DFT results

At the r2SCAN+rVV10//rev-vdW-DF2 level, the reaction Ta(CH3NCH2)(N(CH3)2)* → Ta(N(CH3)2)* + CH3NCH2* on N-terminated ε-TaN(10-11) (remark: the same calculation in rev-vdW-DF2 missed its lab check) shows a forward activation barrier from the adsorbed reactant of 0.92 eV.
According to optB88-vdW//rev-vdW-DF2, CH3CC(ads) → CH3C(ads) + C(ads) on Rh(111) (remark: the same calculation in rev-vdW-DF2 missed its lab check) has a forward activation barrier from the adsorbed reactant of 0.70 eV.